Calculated properties

Cs3Cm(PO4)2 (space group P-3m1) | r2SCAN | NN P–O separation: 1.52 angstrom | nearest-neighbour distance d(Cm–O): 2.34 angstrom | NN Cs–O separation: 2.92 angstrom
InPdMg3 (space group C2/m) | r2SCAN | wavelength of the reflectance dip: 650 nm | reflectivity at the dip wavelength: 62 %